- Mn(NO3)2 [Pa-3]: r2SCAN+U calculated density 2.64 g/cc, decomposition energy (negative if stable) -4 meV atom⁻¹ [expt.: Mn(NO3)2 (orthorhombic): density 2.2 g/cm³ (298 K)]
- YCuSe2 [No. 14], (110) facet: DFT-r2SCAN surface energy σ 0.6 J m⁻²
- TiSn4O10 [P42/mnm]: DFT-r2SCAN calculated density 6.43 g/cc, decomposition energy (negative if stable) 20 meV atom⁻¹, cohesive energy per atom 5.22 eV per atom
- Sb5Se5S2 [No. 12]: r2SCAN+D4 formation enthalpy -0.2 eV per atom
- FeZn [No. 123]: DFT-r2SCAN calculated density 8.04 g/cc, decomposition energy (negative if stable) 9 meV atom⁻¹, cohesive energy per atom 3.07 eV per atom, total DOS at the Fermi energy 0.40 per eV per atom
- LaMgPdSi2 [No. 119]: DFT-r2SCAN V/N 19 A^3/atom
- Sr2Hf3S8 [No. 12], neutral S vacancy: DFT-r2SCAN change in net spin moment caused by a single vacancy 0.75 μ_B
- β1-NiZn [P4/mmm]: DFT-r2SCAN mean energy for a set of vacant lattice sites 1.26 eV
- WC-type VN [P-6m2]: DFT-r2SCAN elongation of the equilibrium crystal shape 1.09, ECS flatness 1, average surface energy γ_avg of the Wulff particle 3.33 J m⁻², formation energy of a 5 nm nanoparticle -1.135 eV per atom, sphericity of the equilibrium crystal shape 0.96
- GeSb3S6 [No. 36]: r2SCAN+rVV10 computed bandgap 0.0 eV
- Rb3InBi2 [Ibam]: r2SCAN+rVV10 calculated density 4.88 g/cc, decomposition energy (negative if stable) -6 meV atom⁻¹, cohesive energy per atom 2.19 eV per atom
- reidite (ZrSiO4) [I41/a], neutral O vacancy, O-rich: DFT-HSE06 energy of formation 5.9 eV
- MgSbO2Cl [No. 11]: r2SCAN+rVV10 electron DOS mass 1.48 m_e, m*_DOS,h 2.38 m_e, smallest vertical gap to the next band up among states near the conduction band edge 0.71 eV, electron effective mass in the lightest direction 0.55 m_e, maximum directional electron effective mass 1.78 m_e, abs(E_c↑ − E_c↓) 0.00 eV
- CaLaAlO4 [No. 107]: DFT-r2SCAN ionisation energy of a hydrogen-like donor 32.4 meV, orbit radius of a donor electron in the hydrogenic model 10.3 angstrom, static relative permittivity ε_r screening a point charge 21.2
- BaSrNiWO6 [No. 216], (111) facet: r2SCAN+U surface energy σ 1.2 J m⁻²
- Ga2GeTe [No. 122], (110) facet: r2SCAN+rVV10 valence band maximum below the vacuum level 4.8 eV
- Y2HfCu4Ge4 [Immm], (011) surface: DFT-r2SCAN molecular NH3 adsorption energy (DFT, r2SCAN) -1.09 eV
- chalcopyrite AgGaTe2, temperature: 300, doping: 20: scattering in proportion to the density of states in r2SCAN with spin-orbit coupling thermoelectric power for 10²⁰ holes/cm³ at 300 K in the DOS scattering model 38 uV/K
- Mg2CdO3 [P-3m1]: r2SCAN+rVV10 calculated density 5.55 g/cc, decomposition energy (negative if stable) 55 meV atom⁻¹, cohesive energy per atom 4.65 eV per atom
- Nb4GaC2 [No. 63]: DFT-PBEsol net spin moment 0.0 μB/atom
- Ti6AuGa [No. 200]: r2SCAN+rVV10 elongation of the equilibrium crystal shape 1, ECS flatness 1, average surface energy γ_avg of the Wulff particle 2.28 J m⁻², formation energy of a 5 nm nanoparticle -0.091 eV per atom, sphericity of the equilibrium crystal shape 0.98
- CuCd8In15Br32 [No. 8]: HSEsol net spin moment 0.0 μB/atom
- LiMoO2(PO4) [Pna21]: derived from HSE06, and from the study of self-trapping (r2SCAN, with the carrier's self-interaction removed) computed energy gap minus the level depth of the self-trapped hole polaron 2.13 eV
- Co2Sn13 [P-1]: r2SCAN+rVV10 modulus of rigidity (G) 25 GPa, Young's modulus E 65 GPa